Calculated properties

With harmonic transition-state theory on rev-vdW-DF2, we obtain for the dissociation of adsorbed HCHO into adsorbed HCO and H on F-precovered Rh(111) (11.9 F atoms per nm²) (surface cell area 1.01 nm²) (remark: this method missed its lab check on clean surfaces' barriers; an adsorbed state may be short-lived; the barrier may be too high, as the path starts above the reactants' lowest state; only an estimate, as no saddle converged) a log10 of the backward rate constant in s⁻¹ (300 °C, per site at unit coverages) of 11.2. With harmonic transition-state theory on r2SCAN+rVV10//rev-vdW-DF2, we obtain for Si<sub>2</sub>H<sub>6</sub>* → 2 SiH<sub>3</sub>* on Si-precovered Ru(10-15) (5.9 Si/nm²) (surface cell area 1.35 nm²) (remark: the same calculation in rev-vdW-DF2 missed its lab check on clean surfaces' barriers) a log10 of the backward rate constant in s⁻¹ (300 °C, per site at unit coverages) of -5.7 and a log10 of the reaction probability per collision from the gas (300 °C) of 0.0.